{"compound": "OsSbTe", "space_group": "P2₁/c, #14", "method": "r2SCAN+rVV10", "shear modulus [GPa]": 89, "Young's modulus [GPa]": 218}
{"compound": "ZrRuP2", "space_group": "P63/mmc", "method": "r2SCAN+rVV10", "volume [Å³ per atom]": 16.3}
{"compound": "Cs2NaInBi2", "space_group": "Ibam", "method": "HSEsol", "volume [Å³ per atom]": 40.1}
{"compound": "ZnCuMnP₂", "space_group": "P4₂/nmc, #137", "method": "r2SCAN+rVV10", "volume [Å³ per atom]": 16.7}